compound; symmetry; system; theory; remark; result; experimental value
hexagonal Nb4AlGeC2; P-6m2; -; r2SCAN meta-GGA; -; "lattice constant a 3.179 Å; lattice constant c 13.22 Å; density 7.107 g/cm³; mean distance to the nearest neighbour 2.343 Å"; -
tetragonal ScTi5W2Zn4; I4/mmm; -; r2SCAN meta-GGA; -; "density 7.804 g/cm³; mean distance to the nearest neighbour 2.733 Å; lattice constant a 4.539 Å; lattice constant c 18.87 Å; mean distance from Ti to its 8 nearest neighbours 2.747 Å; mean distance from Sc to its 8 nearest neighbours 2.835 Å"; -
NiZn2Si; I-4m2; on the lattice of NiCu2Si; r2SCAN meta-GGA; -; net magnetic moment 0.00 μB/atom; -
tetragonal Ga3BN2P2; P-4m2; in the unit cell of Al3BN2P2; AM05; -; theoretical band gap 0.42 eV; -
Mg3ZnSe4; Cm; -; DFT (PBEsol); -; "transverse speed of sound in a polycrystal 2.104 km/s; elastic Debye temperature 240.3 K"; -
orthorhombic V5Ge; Cmmm; -; DFT (PBEsol); -; "density of states within about 0.2 eV of the Fermi level 0.904 states/eV per atom; shear modulus (Hill average) 69.09 GPa; Young's modulus (Hill average) 185.6 GPa; Poisson's ratio (Hill average) 0.344; longitudinal speed of sound in a polycrystal 6.460 km/s; transverse speed of sound in a polycrystal 3.154 km/s"; -
orthorhombic Ta3Sn; Cmcm; -; vdW-DF-C09; -; theoretical band gap 0.00 eV; Ta3Sn (A15, Pm-3n): band gap 0 eV (a metal, no gap)
orthorhombic Ti3GaAl2; Cmmm; -; TM; -; volume 15.7 Å³/atom; -
cubic Ir3Rh; Pm-3m; -; r2SCAN meta-GGA; doubtful; mean Fermi velocity 5.843 10⁵ m/s; -
trigonal Hf3S4Se2; P31m; -; DFT-LDA; -; formation energy -1.58 eV/atom; -
Ba4AgAu3Sb4; C2; -; DFT (PBEsol); -; "density of states within about 0.4 eV of the Fermi level 0.304 states/eV per atom; energy of mixing from BaAgSb and BaAuSb in the I41md structure 0.732 meV/atom"; -
monoclinic BaAgSi2P3; P21/m; -; HSEsol; -; theoretical smallest direct gap 2.267 eV; -
tetragonal perovskite strontium hafnate; -; -; PET-OMAD-S+D3(BJ) (machine-learned potential); -; volume 13.2 Å³/atom; -
tetragonal LaNiN; P42/mmc; -; DFT (PBEsol); -; "density of states within about 0.2 eV of the Fermi level 0.531 states/eV per atom; shear modulus (Hill average) 48.05 GPa; Young's modulus (Hill average) 129.1 GPa; elastic constant C11 258.0 GPa; elastic constant C12 96.82 GPa; elastic constant C13 85.40 GPa"; -
cubic Na3TeO4Cl; P-43m; -; HSE06 hybrid DFT; -; "density 3.018 g/cm³; mean distance to the nearest neighbour 2.179 Å; lattice constant a 5.461 Å; mean distance from the Na site to its 6 nearest neighbours 2.643 Å"; -
tetragonal Pt2MgGa; P4/mmm; -; DFT (PBEsol); doubtful; mean Fermi velocity 7.887 10⁵ m/s; -
cubic Ca4Pd; Pm-3m; -; SCAN+rVV10; -; theoretical band gap 0.00 eV; -
BeZn2CdSe4; P-42m; -; SCAN; -; theoretical smallest direct gap 1.931 eV; -
K4CaSnSe2Te2; Pm; -; mBEEF; -; theoretical smallest direct gap 1.574 eV; -
monoclinic HfSnTiSe6; Cm; -; rVV10; -; volume 26.0 Å³/atom; -
monoclinic CsAgAu2Se2; C2/m; -; HLE16; -; mean electron effective mass 0.95 m_e; -
trigonal CsScW2O8; P-3m1; -; DFT (PBEsol); -; "lowest optical phonon at the zone centre (negative if imaginary) 37.04 cm⁻¹; mean electronic relative permittivity 3.026; long-wavelength refractive index (mean over directions) 1.739; birefringence (extraordinary less ordinary index) -0.065"; -
LuHBr2; P63/mmc; -; r2SCAN+D3(BJ); -; bulk modulus 31 GPa; -
trigonal Sc3PtZn2; P-3m1; -; PET-OMat-S (machine-learned potential); without LO-TO splitting; highest zone-center phonon frequency 236 cm-1; -
tetragonal Ni2CuIn4; I4/mmm; -; r2SCAN meta-GGA; -; "density 8.720 g/cm³; mean distance to the nearest neighbour 2.705 Å; lattice constant a 6.266 Å; lattice constant c 6.210 Å; mean distance from the In site to its 12 nearest neighbours 2.914 Å"; -
monoclinic Al2GaB2P5; Cm; -; r2SCAN meta-GGA; -; mean electron effective mass 0.34 m_e; -
tetragonal CsAgC2; P4/mmm; -; r2SCAN meta-GGA; -; "density 3.612 g/cm³; mean distance to the nearest neighbour 1.989 Å; lattice constant a 4.796 Å; lattice constant c 5.291 Å; mean distance from the Cs site to its 8 nearest neighbours 3.448 Å"; -
monoclinic Ag2In2TeSe3; C2; -; HSE06 hybrid DFT; -; lowest optical phonon at the zone centre (negative if imaginary) 30.74 cm⁻¹; -
rhombohedral Ca2BiBr; R-3m; -; r2SCAN meta-GGA; without LO-TO splitting; highest zone-center phonon frequency 200 cm-1; -
orthorhombic TiNbW2N4; Pmm2; -; DFT (PBEsol); -; elastic Debye temperature 664.4 K; -
monoclinic Sc6Tl2InS3; C2/m; -; MACE-MPA-0 (machine-learned potential); -; formation energy -1.14 eV/atom; -
hexagonal VCu2; P6/mmm; -; DFT (PBEsol); -; theoretical band gap 0.00 eV; -